First-principles data

NaSr2Pb2B3N6 (Fmmm) by r2SCAN meta-GGA => cell volume per atom 15.4 Å³/atom
hafnium vanadium sulfide (Hf2VS6) (R-3), at 1 GPa by r2SCAN+D3(BJ) => a-axis lattice constant 6.063 Å, c lattice constant 16.96 Å, density ρ 5.538 g/cm³, mean NN distance 2.427 Å, d_min(Hf–first shell) 2.511 Å, maximum first-shell bond length around hafnium 2.513 Å
copper lead tungsten selenide (Cu6PbWSe8) (F-43m) by TPSSh (remark: doubtful: the run may have ended in a false, metastable or unconverged electronic or spin state) => computed minimum vertical band gap 0.231 eV
magnesium vanadium oxide (MgVO3) (Cmcm), -3% biaxial strain in the (010) plane by DSH => absorption edge at α = 10 μm⁻¹ 7.416 eV, spectral reflectance at 589 nm 5.767 %, refractive index at a wavelength of 589 nm 1.632, imaginary refractive index (589 nm) 0.000, refractive index at a wavelength of 193 nm 1.803, imaginary refractive index (193 nm) 0.000
copper mercury aluminum selenide (CuHg2AlSe4) (Cm), -1% uniaxial strain along [001] by WC => energy relative to the unstrained structure 0.299 meV per atom, uniaxial stress σ (positive in tension) -0.405 GPa
tin lead cadmium selenide (Sn4PbCdSe6) (C2/m) by MACE-MPA-0 (machine-learned potential) => bulk modulus B_0 45 GPa
Ba2AuSe2Br (R-3m) by DFT (PBEsol) => cell volume per atom 37.7 Å³/atom
Ag10Au2In3Bi intermetallic (Pmmm) by BEEF-vdW (remark: doubtful: it includes the strain energy of another functional's geometry) => E_f 0.01 eV per atom
C6H8N10O10 (P-1), +1% biaxial strain in the (001) plane by rVV10 => computed minimum vertical band gap 2.237 eV
MoTi2SSe5 (P3m1) by rev-vdW-DF2 => density of electronic states g(E) within roughly 0.2 eV on either side of the Fermi level 0.351 states/eV per atom
magnesium nickel oxide (MgNi2O3) (C2/m) by DFT (PBEsol) (remark: doubtful: two programs disagree under PBEsol) => E − E(Immm ordering) -60.13 meV per atom
V4Zr intermetallic (I4/m) by SG4 => density of electronic states g(E) within roughly 0.2 eV on either side of the Fermi level 1.608 states/eV per atom
K4Pt2Te3Se (Cm), +0.8% biaxial strain in the (100) plane by r2SCAN meta-GGA => directionally averaged hole effective mass (harmonic mean) 1.425 m_0, energy relative to the unstrained structure 0.793 meV per atom, mean biaxial stress (tension positive) 0.524 GPa
Mg3Y3PtCu2 intermetallic (P-62m), at 4 GPa by HSE06 hybrid DFT => density of electronic states g(E) within roughly 0.2 eV on either side of the Fermi level 0.741 states/eV per atom
Sc3HfAg4 intermetallic (P4/mmm) by TM => density of electronic states g(E) within roughly 0.4 eV on either side of the Fermi level 1.048 states/eV per atom
Lu6TeO12 (R-3), on the lattice of Bi6TeO12 by DD-RSH-CAM => computed band gap E_g 5.14 eV
Ti2CrAg intermetallic (P4/mmm) by DFT (PBEsol) => E_f -0.04 eV per atom
Pt2NiAl3 intermetallic (P-4m2), at 12 GPa by WC => cell volume per atom 15.5 Å³/atom
La2Y4Li5Au intermetallic (I4/mmm) by DFT (PBEsol) => density of electronic states g(E) within roughly 0.4 eV on either side of the Fermi level 1.103 states/eV per atom
TlPbCl3 (Pnma) by DFT (PBEsol) => E_f -1.11 eV per atom
AuBiCo6In4 intermetallic (P3m1) by DFT (PBEsol) => cell volume per atom 16.4 Å³/atom
Pd3Co2In2 (C2/m) by DFT (PBEsol) (remark: doubtful: the average over energy may be far from the value at the Fermi level itself, and can even change the other way) => density of electronic states g(E) within roughly 0.2 eV on either side of the Fermi level 0.875 states/eV per atom
FePt12In3 intermetallic (P4/mmm) by PBEsol+DMFT => highest long-lived on-site d-electron moment in the paramagnetic (PM) phase 2.927 Bohr magnetons, maximum instantaneous local moment of a d shell 3.058 Bohr magnetons
Mg2FeTaN4 (P2/m) by DFT (PBEsol) (remark: not the ground state) => total magnetic moment per atom 0.00 μB/atom
NbMn8Fe3 intermetallic (P3m1), on the lattice of NbMn8Ru3 by PBEsol+DMFT => highest long-lived on-site d-electron moment in the paramagnetic (PM) phase 1.419 Bohr magnetons, maximum instantaneous local moment of a d shell 2.264 Bohr magnetons, quasiparticle mass enhancement 2.058
lithium barium niobium oxide (Li2BaNb2O7) (I4/mmm) by evGW0@PBEsol => computed minimum vertical band gap 3.670 eV
PF3 (P63), at 1 GPa by HSE06+BSE => binding energy E_bind of the lowest momentum-direct exciton 2.428 eV, excitation energy of the lowest-lying bright excitonic state 5.085 eV, n at 589 nm including e–h interaction 1.590
Ta2W6NbCo intermetallic (Amm2) by r2SCAN meta-GGA => E_f 0.01 eV per atom
gold copper tin telluride (Au2CuSnTe4) (I-42m) by r2SCAN meta-GGA => density of electronic states g(E) within roughly 0.2 eV on either side of the Fermi level 0.424 states/eV per atom, G_H 15.25 GPa, isotropic Young's modulus in the Voigt–Reuss–Hill (VRH) scheme 41.90 GPa, c11 65.59 GPa, c12 48.74 GPa, c13 49.32 GPa
Ga2SbNAs2 (P3m1) by r2SCAN meta-GGA => computed band gap E_g 0.00 eV
Y2Zn2In (P4/mbm) by DFT-LDA (remark: doubtful) => density of electronic states g(E) within roughly 0.2 eV on either side of the Fermi level 0.904 states/eV per atom
hcp Kr (P6_3/mmc), at 1.5 GPa by rVV10 => cell volume per atom 35.9 Å³/atom